Calculated properties

Compound & Symmetry & Case & Theory & Result \\
\hline
Ca4OS3 & Pmn21 & +1.2% shear strain between [100] and [010] & r²SCAN & calculated Eg (direct) 3.362 eV \\
ordered Ga0.2In0.8P0.4As0.6 & Imm2 & - & r²SCAN50 & calculated Eg (direct) 2.908 eV \\
MgZnS2 & P3m1 & +2.4% biaxial strain in the (0001) plane, other dimensions held & r²SCAN+D4 & calculated Eg (direct) 2.810 eV \\
zinc-blende BeS & F-43m & -1% equibiaxial strain in (111) & HSE06 & calculated Eg (direct) 6.729 eV \\
Sn2Ge3S2Te3 & Cm & +0.5% uniaxial strain along [100] & HSE06 & calculated Eg (direct) 0.829 eV; total energy per atom referenced to zero strain 0.054 meV per atom; uniaxial stress (tension positive) 0.127 GPa \\
Sn2Sb2STe4 & P-3m1 & - & r²SCAN+rVV10 & calculated Eg (direct) 0.223 eV \\
ordered Fr3SeI0.5Br0.5 & P-6m2 & +1% equibiaxial strain in (0001) & DD-r²SCANH & calculated Eg (direct) 3.218 eV \\
LuZr2NbO8 & I-4 & - & r²SCANh & calculated Eg (direct) 5.016 eV \\
SnGeSeTe & R3m & - & HISS & calculated Eg (direct) 0.845 eV \\
MgZrPbO5 & P-1 & - & BLYP & calculated Eg (direct) 1.722 eV \\
Ba2CaSe3 & P-3m1 & using the Ba2CaS3 cell parameters & HSE06 & calculated Eg (direct) 2.993 eV \\
Rb2NaNbSe4 & I-42m & - & HISS & calculated Eg (direct) 2.845 eV; directionally averaged hole effective mass (harmonic mean) 1.014 m_e \\